Simulation summary

Calculations on KNaC2 (#198) with DFT-r2SCAN yield a theoretical density of 1.59 g cm⁻³, an energy relative to the most stable decomposition products of 226 meV per atom and an E_coh of 4.09 eV atom⁻¹.

With DFT-r2SCAN, we obtain for CoNi (#187) a theoretical density of 9.22 g cm⁻³, an energy relative to the most stable decomposition products of 23 meV per atom, an E_coh of 4.68 eV atom⁻¹ and a DOS at E_F of 0.92 per eV per atom.

Calculations on Rh2HfSi (P63/mmc) with DFT-PBE yield a theoretical density of 10.73 g cm⁻³, an energy relative to the most stable decomposition products of 39 meV per atom, an E_coh of 6.50 eV atom⁻¹ and a DOS at E_F of 0.54 per eV per atom.

With r²SCAN+rVV10, we obtain for NaSi2N3 (Cmc21) a theoretical density of 3.20 g cm⁻³, an energy relative to the most stable decomposition products of -137 meV per atom and an E_coh of 5.47 eV atom⁻¹.

With DFT-r2SCAN, we obtain for MgRh2B2 (#15) a theoretical density of 5.83 g cm⁻³, an energy relative to the most stable decomposition products of 144 meV per atom, an E_coh of 5.34 eV atom⁻¹ and a DOS at E_F of 0.12 per eV per atom.

Calculations on Tb2AuCd (#123) with DFT-r2SCAN yield a theoretical density of 10.63 g cm⁻³, an energy relative to the most stable decomposition products of 20 meV per atom and a DOS at E_F of 0.65 per eV per atom.

Calculations on orthorhombic LaTiO3 (#62) with r²SCAN+U yield a theoretical density of 6.18 g cm⁻³ and an energy relative to the most stable decomposition products of -72 meV per atom.

With DFT-PBE, we obtain for Be3Ti7N9 (R3m) a theoretical density of 4.79 g cm⁻³, an energy relative to the most stable decomposition products of 37 meV per atom, an E_coh of 6.54 eV atom⁻¹ and a DOS at E_F of 0.34 per eV per atom.

Calculations on VNBr2 (#12) with r²SCAN+rVV10 yield a theoretical density of 4.11 g cm⁻³.

With DFT-r2SCAN, we obtain for K5Th2F13 (#12) a theoretical density of 3.90 g cm⁻³, an energy relative to the most stable decomposition products of 65 meV per atom and an E_coh of 5.11 eV atom⁻¹.

Calculations on Co(SO4)F (#15) with r²SCAN+U yield a theoretical density of 3.44 g cm⁻³.

With DFT-PBE, we obtain for RbMnP (P4/nmm) a theoretical density of 3.11 g cm⁻³, an energy relative to the most stable decomposition products of -18 meV per atom, an E_coh of 3.15 eV atom⁻¹ and a DOS at E_F of 0.39 per eV per atom.

Calculations on K2Pb2O3 (I213) with DFT-r2SCAN yield a theoretical density of 5.96 g cm⁻³, an energy relative to the most stable decomposition products of -55 meV per atom and an E_coh of 3.69 eV atom⁻¹. In experiments on it, the density is 5.98 g/cm³ (cubic).

Calculations on Cs2AgAu (#63) with DFT-r2SCAN yield a theoretical density of 6.38 g cm⁻³, an energy relative to the most stable decomposition products of 29 meV per atom, an E_coh of 2.07 eV atom⁻¹ and a DOS at E_F of 0.22 per eV per atom.

With DFT-PBE, we obtain for BaSb (#92) a theoretical density of 4.70 g cm⁻³ and an E_coh of 3.24 eV atom⁻¹.

With DFT-r2SCAN, we obtain for BeF2 (#119) a theoretical density of 1.41 g cm⁻³, an energy relative to the most stable decomposition products of 26 meV per atom and an E_coh of 5.33 eV atom⁻¹. In experiments on BeF2 (amorphous), the density is 1.986 g/cm³ (298 K). In experiments on BeF2 (phase not stated), the cohesive energy is 1502 kJ/mol, or 5.189 eV per atom (atomization energy of the solid, per formula unit).

Calculations on PbBiO2I (I4mm) with r²SCAN+rVV10 yield a theoretical density of 8.65 g cm⁻³ and an E_coh of 3.81 eV atom⁻¹.

Calculations on NbCuAl (#74) with DFT-r2SCAN yield a theoretical density of 7.00 g cm⁻³, an energy relative to the most stable decomposition products of -36 meV per atom, an E_coh of 5.00 eV atom⁻¹ and a DOS at E_F of 0.46 per eV per atom.

Calculations on CoFe4GeO8 (#44) with r²SCAN+U yield a theoretical density of 5.33 g cm⁻³ and an energy relative to the most stable decomposition products of 63 meV per atom.

With DFT-PBE, we obtain for BaMg2P2 (#164) a theoretical density of 3.26 g cm⁻³ and an E_coh of 3.34 eV atom⁻¹.

Calculations on enargite Cu3AsS4 with DFT-PBE yield a theoretical density of 4.38 g cm⁻³, an energy relative to the most stable decomposition products of -11 meV per atom, an E_coh of 3.43 eV atom⁻¹ and a DOS at E_F of 0.07 per eV per atom. In experiments on it, the density is 4.4 g/cm³ (enargite, specific gravity).

With DFT-r2SCAN, we obtain for B2O3 (#98) a theoretical density of 0.28 g cm⁻³, an energy relative to the most stable decomposition products of 44 meV per atom and an E_coh of 6.68 eV atom⁻¹. In experiments on B2O3 (amorphous), the density is 1850 kg/m³. In experiments on B2O3 (phase not stated), the cohesive energy is 754.43 kcal/mol (single crystal, atomization enthalpy at 298.15 K).

Calculations on Mg2Co12P7 (#174) with DFT-r2SCAN yield a theoretical density of 6.85 g cm⁻³, an energy relative to the most stable decomposition products of -29 meV per atom, an E_coh of 4.52 eV atom⁻¹ and a DOS at E_F of 0.42 per eV per atom.

With DFT-r2SCAN, we obtain for La2NiH6 (P21/m) a theoretical density of 5.03 g cm⁻³, an energy relative to the most stable decomposition products of 34 meV per atom and an E_coh of 3.53 eV atom⁻¹.